First-principles data

At the r²SCAN with a full core hole level, an O atom (neighbours Ga at 1.81 Å (which has 4 O), In at 2.09 Å (5 O), In at 2.15 Å (5 O), Zn at 2.37 Å (5 O)) in a-InGaZnO4 at a low density of 5.53 g/cm³ (pristine, quenched model 8, 1 eV broadening, energies calibrated against the measured ZnO peak) (remark: not checked against measurements; a learned potential made the glass) shows an oxygen K-edge photoabsorption cross section at peak 1 of 2 of 0.84 Mb and an O K-edge absorption cross section at the 2nd of 2 peaks of 1.01 Mb.